Computed values

Task: estimate the r2SCAN result for the Si(111)/CoSi₂ interface, with Pt segregated at the interface.
Answer: interfacial energy 0.11 J m⁻²

Q: What does HSE06 + spin-orbit coupling give for the Ga₀.₆₂₅Al₀.₃₇₅N–Ga₀.₈₇₅Al₀.₁₂₅N heterointerface, pseudomorphic on GaN(0001) (remark: this method failed a lab check: barrier for holes)?
A: The valence band offset ΔE_v (positive if lower in Ga0.875Al0.125N) is -0.109 eV.